* LaLi2NaP2 (space group P-3m1, No. 164): PET-OMat-S+D3(BJ) (machine-learned potential) mean atomic volume 18.1 Å3/atom
* TaSi4C5 (space group Cm, No. 8): PET-OMat-S (machine-learned potential) mean atomic volume 11.2 Å3/atom